First-principles data

PBE predicts that substitutional manganese on the vanadium site (Mn_{V}) in VMo3N4 in P-3m1, no. 164 (site fraction 1/4) (remark: doubtful) has an electronic density of states near the Fermi level (within about 0.4 eV) of 0.452 states/eV per atom.
r2SCAN predicts that a neutral Ru-on-Mo antisite in Mo2RuCo in P4/mmm (32-atom cell) has an electronic density of states near the Fermi level (within about 0.4 eV) of 0.872 states/eV per atom.
TPSS gives TaTiMo10 in I4/mmm, no. 139 an electronic density of states near the Fermi level (within about 0.4 eV) of 0.576 states/eV per atom.
SCAN predicts that Nb4SiCN2 in I4/mmm has an electronic density of states near the Fermi level (within about 0.4 eV) of 0.503 states/eV per atom.
r2SCAN gives substitutional copper on the magnesium site (Cu_{Mg}) in Mg4Ag3Au in Im-3m, no. 229 (site fraction 1/16) (remark: doubtful) an electronic density of states near the Fermi level (within about 0.4 eV) of 0.304 states/eV per atom.
LAK gives V2Te3 in R-3, no. 148 an electronic density of states near the Fermi level (within about 0.4 eV) of 0.650 states/eV per atom, a near-EF spin polarization of 89.14 % and a maximum local spin moment of 2.205 μ_B.
r2SCAN predicts that TaNb3P2N2 in Pm, no. 6 has an electronic density of states near the Fermi level (within about 0.4 eV) of 0.393 states/eV per atom.
RPBE predicts that BaCuP in P6_3/mmc, no. 194 has an electronic density of states near the Fermi level (within about 0.4 eV) of 0.222 states/eV per atom.